formula  symmetry  case  theory  50% quantile of the κL-weighted phonon frequency distribution for a 100 nm grain size [1/cm]  90% quantile of the κL-weighted phonon frequency distribution for a 100 nm grain size [1/cm]
Na2Ca2(CO3)3  Amm2  at 300 K  r2SCAN meta-GGA  76  236